Within SCAN, SnGeO₂ (#129) is found to have a calculated minimum vertical band gap of 0.970 eV.
MgBaSeSO₈ (#146) (pressurized to 10 GPa) was studied in mBJ, where its calculated minimum vertical band gap equals 7.064 eV.
SrSnSe2 (Cm) was studied in HSE06, where its calculated minimum vertical band gap equals 0.823 eV.
Within SCAN, the rubidium lead bromide Rb₂PbBr₄ (#12) is found to have a calculated minimum vertical band gap of 3.281 eV.
In₃PAsSb (#6) ([100] axis strained by -3.6%, remaining dimensions unchanged) was studied in r2SCAN (remark: doubtful: the gap is so narrow that the bands may be crossed or inverted), where its calculated minimum vertical band gap equals 0.130 eV.
H-type lanthanum pyrosilicate (#2) (uniaxial strain ∥ [010]: -1.5%) was studied in r2SCAN+SOC, where its calculated minimum vertical band gap equals 5.395 eV.
Na₃NO₃Se (#161) (using the Ag₃NO₃Se cell parameters) was studied in vdW-DF-cx, where its calculated minimum vertical band gap equals 2.525 eV.
Cd₂SeO (#115) was studied in HSE06, where its calculated minimum vertical band gap equals 0.865 eV, its Hill shear modulus equals 17.22 GPa, its VRH-averaged elastic modulus E equals 47.71 GPa, its elastic tensor component C11 equals 112.8 GPa, its elastic tensor component C12 equals 65.95 GPa and its elastic tensor component C13 equals 62.03 GPa.
CF₃I (#64) (pressurized to 1 GPa) was studied in HSE06+D3(BJ), where its calculated minimum vertical band gap equals 4.664 eV and its hole conductivity effective mass (directional harmonic mean) equals 1.534 mₑ.
cesium monouranate (Cs₂UO₄) (#139) was studied in HSE06, where its calculated minimum vertical band gap equals 3.897 eV.
AlGaBP₃ (#8) was studied in HSE03, where its calculated minimum vertical band gap equals 1.711 eV and its hole conductivity effective mass (directional harmonic mean) equals 0.292 mₑ.
Within r2SCAN0, C16H10ZnN4O2 (P-1) is found to have a calculated minimum vertical band gap of 4.341 eV.